Crystal & Space group & Method & Result \\
\hline
Ra$_{2}$SrRhO$_{6}$ & Fm$\bar{3}$m & r2SCAN & Rh–O nearest-neighbor distance 1.92 Å; Sr–O nearest-neighbor distance 2.39 Å; Ra–O nearest-neighbor distance 3.06 Å \\
C$_{13}$H$_{15}$CuN$_{3}$O$_{6}$S & P$\bar{1}$ & r2SCAN+rVV10 & Cu–O nearest-neighbor distance 1.94 Å \\
K$_{3}$Tm$_{3}$ZrS$_{8}$ & R$\bar{3}$m & r2SCAN+rVV10 & Zr–S nearest-neighbor distance 2.60 Å; Tm–S nearest-neighbor distance 2.69 Å; K–S nearest-neighbor distance 3.15 Å \\
C$_{10}$H$_{9}$CuN$_{2}$O$_{8}$ & P$\bar{1}$ & r2SCAN+rVV10 & Cu–O nearest-neighbor distance 1.85 Å \\